We ran r2SCAN on the nitrogen–yttrium complex (N$_\text{O}$–Y$_\text{La}$) in hexagonal lanthanum sesquioxide in P$\bar{3}$m1 (remark: the host may rearrange around N_O–Y_La(+2)) and found that its ε(2+/0) − E$_v$ is 1.24 eV. When a silver-on-niobium antisite in NbAg$_3$S$_4$ in P$\bar{4}$3m is calculated with HSE06 (remark: further charges may be stable), the ε(+/0) − E$_v$ is 0.06 eV, the E$_c$ − ε(+/0) is 2.50 eV, the ε(0/-) − E$_v$ is 1.01 eV, the E$_c$ − ε(0/-) is 1.55 eV, the ε(-/2-) − E$_v$ is 1.90 eV and the E$_c$ − ε(-/2-) is 0.66 eV. We ran DD-RSH-CAM on an arsenic vacancy in RuTaAs in F$\bar{4}$3m and found that its ε(+/0) − E$_v$ is 0.63 eV, its E$_c$ − ε(+/0) is 0.49 eV, its ε(0/-) − E$_v$ is 0.74 eV, its E$_c$ − ε(0/-) is 0.38 eV, its ε(-/2-) − E$_v$ is 0.94 eV and its E$_c$ − ε(-/2-) is 0.17 eV. When selenium-site iodine in In$_2$BiSe$_4$ in P4/nnc is calculated with r2SCAN+rVV10 with HSE06 band edges (remark: further charges may be stable), the ε(+/-) − E$_v$ is 1.84 eV and the E$_c$ − ε(+/-) is 0.46 eV. We ran HSE06 on nitrogen-site silicon in aluminium nitride (remark: further charges may be stable) and found that its ε(0/-) − E$_v$ is 2.91 eV and its E$_c$ − ε(0/-) is 2.69 eV. We ran PBE0 on the lanthanum–magnesium complex (La$_\text{Hf}$–Mg$_\text{Hf}$) in baddeleyite-type hafnium(IV) oxide (remark: the host may rearrange around La_Hf–Mg_Hf(+2); the host may rearrange around La_Hf–Mg_Hf(0)) and found that its ε(2+/0) − E$_v$ is 0.54 eV. We ran HSE06 on an oxygen vacancy in CaBiO$_4$CF in Pcca (site 4d at 0.25 0 0.0) (remark: further charges may be stable; The perfect crystal gains by a distortion that a defect or a carrier set off in another calculation, so it is probably unstable at 0 K, and these numbers are for the undistorted form) and found that its ε(2+/0) − E$_v$ is 2.88 eV and its E$_c$ − ε(2+/0) is 1.16 eV. We ran r2SCAN+rVV10 with HSE06 band edges on Si on Se's site in Ba2SiSe4 in P21/m (site 2e at 0.59 0.25 0.36) and found that its ε(-/2-) − E$_v$ is 2.51 eV and its E$_c$ − ε(-/2-) is 0.74 eV. We ran HSE06 on germanium-site antimony in Ge$_7$Si$_{25}$ in P1 (site 1a at 1.0 0.99 0.25) and found that its ε(+/0) − E$_v$ is 1.04 eV and its E$_c$ − ε(+/0) is 0.03 eV. When the beryllium–germanium complex (Be$_\text{Ga}$–Ge$_\text{Ga}$) in beta-gallium sesquioxide is calculated with PBE0, the ε(+/0) − E$_v$ is 1.24 eV. We ran r2SCAN with HSE06 band edges on N on O's site in Bi25GaO39 in P1 (site 1a at 0.32 0.53 0.42) and found that its ε(+/0) − E$_v$ is 0.50 eV, its E$_c$ − ε(+/0) is 2.92 eV, its ε(0/-) − E$_v$ is 0.97 eV and its E$_c$ − ε(0/-) is 2.46 eV. We ran r2SCAN with HSE06 band edges on phosphorus-site silicon in gallium monophosphide and found that its ε(0/-) − E$_v$ is 0.21 eV and its E$_c$ − ε(0/-) is 2.05 eV. As measured, GaP (F-43m) has a defect level above the valence band of 204 meV (for Si, acceptor on P site, ground state). As measured, GaP (zincblende, F-43m) has a defect level above the valence band of 0.203 eV (for Si, acceptor).